First-principles data

Formula	Symmetry	Theory	Result
La2NI2Br	C2/m, monoclinic	r²SCAN+rVV10	mean Bader basin volume (La) 21.9 Å³; mean Bader basin volume (N) 19.2 Å³; mean Bader basin volume (I) 45.1 Å³; mean Bader basin volume (Br) 34.7 Å³
Ga9KFr2	I-4m2, tetragonal	r2SCAN	mean Bader basin volume (Fr) 37.0 Å³; mean Bader basin volume (K) 21.8 Å³; mean Bader basin volume (Ga) 23.8 Å³
ordered In0.5Al0.5O	R-3m, rhombohedral	r2SCAN	mean Bader basin volume (In) 18.0 Å³; mean Bader basin volume (Al) 3.3 Å³; mean Bader basin volume (O) 12.8 Å³
Ca2Ge2Bi	Cmmm, orthorhombic	r²SCAN+rVV10	mean Bader basin volume (Ca) 15.1 Å³; mean Bader basin volume (Ge) 27.7 Å³; mean Bader basin volume (Bi) 42.6 Å³
CH6CaCl3N3	Pnma, orthorhombic	r²SCAN+rVV10	mean Bader basin volume (Ca) 13.0 Å³; mean Bader basin volume (C) 4.5 Å³; mean Bader basin volume (N) 18.2 Å³; mean Bader basin volume (H) 3.2 Å³; mean Bader basin volume (Cl) 35.2 Å³
MgPtCu2	I-4m2	r2SCAN	mean Bader basin volume (Mg) 5.0 Å³; mean Bader basin volume (Pt) 22.7 Å³; mean Bader basin volume (Cu) 13.5 Å³
TaSeO5	P1	r2SCAN	mean Bader basin volume (Ta) 10.2 Å³; mean Bader basin volume (Se) 12.0 Å³; mean Bader basin volume (O) 16.5 Å³
V2Se3S	P-6m2	r²SCAN+rVV10	mean Bader basin volume (V) 9.6 Å³; mean Bader basin volume (Se) 25.4 Å³; mean Bader basin volume (S) 23.6 Å³
Zn3NF3	Pm-3m, cubic	r2SCAN	mean Bader basin volume (Zn) 8.9 Å³; mean Bader basin volume (N) 12.7 Å³; mean Bader basin volume (F) 12.3 Å³
TiH2Te2	C2/m	r²SCAN+rVV10	mean Bader basin volume (Ti) 10.9 Å³; mean Bader basin volume (H) 10.1 Å³; mean Bader basin volume (Te) 39.7 Å³
In4Mg2Sc	Cmmm, orthorhombic	r2SCAN	mean Bader basin volume (Sc) 13.2 Å³; mean Bader basin volume (Mg) 9.0 Å³; mean Bader basin volume (In) 34.9 Å³
GaAuTi	F-43m, cubic	r2SCAN	mean Bader basin volume (Ti) 11.1 Å³; mean Bader basin volume (Au) 27.1 Å³; mean Bader basin volume (Ga) 17.1 Å³